Computed values

Formula	Symmetry	Method	C44 [GPa]	ν_VRH	Longitudinal acoustic velocity (polycrystalline average) [km s⁻¹]	Polycrystalline transverse sound velocity [km s⁻¹]	Elastic Debye temperature θ_D [K]
half-Heusler RhTiSb	F-43m	BEEF-vdW	57.52	0.327	5.137	2.604	323.1
Cu5AuPt2	I4/mmm	EAM (force field)	66.22	0.379	3.647	1.612	232.0
GaHgSbTe	R3m	DFT-PBEsol	19.21	0.302	3.273	1.744	184.0
AgAu2Mn	I-4m2	SevenNet-l3i5 (machine-learned potential)	23.48	0.423	3.211	1.173	153.4
Cu2NiRh	I-4m2	PET-OMat-S (machine-learned potential)	96.33	0.343	5.172	2.531	367.5
AgPtY2	P4/mmm	PET-OMAD-S (machine-learned potential)	39.14	0.330	3.791	1.912	228.8
ZnCsAs	P4/nmm	PET-OMAD-S (machine-learned potential)	23.22	0.192	3.078	1.901	207.2
Al2CuNiRu	I4mm	PET-OMat-S (machine-learned potential)	96.72	0.310	5.950	3.123	445.3